{"compound": "Si(001)-(2×1):Cl at an in-plane strain of +1.5%", "system": "reaction H(g) + Cl* → HCl(g) (abstraction by a radical) at a surface Si atom, lateral cell area of 2.44 nm²", "method": "HSE06-D3(BJ)//r2SCAN+rVV10 with a ωB97M-V cluster correction", "remark": "not checked against measurements", "ΔE_ads before reaction (negative if bound) [eV]": 0.02, "E_rxn (separated products vs. separated reactants) [eV]": -0.29, "ΔE_rxn from the separated reactants to the adsorbed products, prior to desorption [eV]": -0.44, "product desorption energy [eV]": 0.14}
{"compound": "bare InAs(110) surface", "system": "reaction Hf(NMe2)4 → Hf(NMe2)3* + NMe2* (dissociative adsorption), lateral cell area of 1.57 nm²", "method": "rev-vdW-DF2//r2SCAN+rVV10", "remark": "not checked against measurements", "ΔE_ads before reaction (negative if bound) [eV]": -1.39, "product energy referenced to the separated reactants, at the energetically preferred site found [eV]": -0.65}
{"compound": "OH-functionalized (0001) surface of 4H-SiC (one Si–OH bond per top Si atom)", "system": "etch step (*C)3Si(OH) + H2O(g) → (*C)2Si(OH)2 + *CH (H2O breaking the Si-C back bond), 0.98 nm² slab model", "method": "RPBE//r2SCAN+rVV10", "remark": "not checked against measurements; on the hexagonally stacked one of this polytype's two terraces", "energy of adsorption before reaction (negative = favourable) [eV]": -0.05, "ΔE (separated reactants → product) [eV]": 2.85, "net energy change from non-interacting reactants to product at the preferred site among those tested [eV]": 2.71}
{"compound": "α-cristobalite SiO2(101) with single silanols (one OH per surface Si) at 4.9 per nm²", "system": "reaction OH* + EtSH → SEt* + H2O (surface group's replacement), lateral cell area of 1.63 nm²", "method": "RPBE//r2SCAN+rVV10", "remark": "not checked against measurements", "ΔE_ads before reaction (negative if bound) [eV]": -0.05, "E_rxn (separated products vs. separated reactants) [eV]": 0.61, "overall reaction energy at the best site found, separated reactants to separated products [eV]": 0.57, "ΔE_rxn from the separated reactants to the adsorbed products, prior to desorption [eV]": 0.42, "product desorption energy [eV]": 0.19}
{"compound": "GaF3(01-12) (5-fold-coordinated site)", "system": "ligand transfer F* + Al(CH3)3 → CH3* + AlF(CH3)2, which hands CH3 to a top Ga atom (originally bonded to 5 F), A = 2.01 nm² per surface cell", "method": "ωB97M-V//r2SCAN+rVV10", "remark": "not checked against measurements; a ligand has nearly transferred in the adsorbed state", "adsorption energy of the reactant in the initial state, negative when bound [eV]": -2.47}
{"compound": "hydroxylated monoclinic HfO2(-111), OH_t = 2.3 nm⁻² and OH_br = 2.3 nm⁻² (t = terminal, br = bridging)", "system": "etch step *Hf + *OH + HF(g) → *Hf-F + H2O(g) (HF turning OH into H2O), A = 1.31 nm² per surface cell", "method": "RPBE//r2SCAN+rVV10", "remark": "not checked against measurements", "adsorption energy of the reactant in the initial state, negative when bound [eV]": -0.10, "reaction energy at infinite separation of both reactants and products [eV]": -0.41, "lowest reaction energy found among the sites, separated reactants to separated products [eV]": -0.71, "ΔE_rxn (separated reactants → adsorbed products, before desorption) [eV]": -0.87}
{"compound": "hydroxylated α-Al2O3(0001), with 15.3 bridging OH per nm²", "system": "reaction O-SiMe3* + TiCl4 → O-TiCl3* + SiMe3Cl (inhibitor's displacement; following O-H* + SiMe3(NMe2) → O-SiMe3* + HNMe2; the grafted Si is bonded to one O of the surface), 1.37 nm² cell", "method": "rev-vdW-DF2//r2SCAN+rVV10", "remark": "not checked against measurements", "ΔE_ads before reaction (negative if bound) [eV]": -0.53, "overall reaction energy at the best site found, separated reactants to separated products [eV]": -1.22}
{"compound": "β-Si3N4(0001) with 6.0 NH2 and 6.0 NH per nm²", "system": "reaction N-SiH3* + NH3 → N-SiH2(NH2)* + H2 (co-reactant's ligand exchange; following N-H* + SiH3(NiPr2) → N-SiH3* + HNiPr2; the grafted Si is bonded to one NH of the surface), 1.50 nm² cell", "method": "rev-vdW-DF2//r2SCAN+rVV10", "remark": "not checked against measurements", "ΔE_ads before reaction (negative if bound) [eV]": -0.23, "E_rxn (separated products vs. separated reactants) [eV]": -0.47, "ΔE_rxn from the separated reactants to the adsorbed products, prior to desorption [eV]": -0.54, "product desorption energy [eV]": 0.07}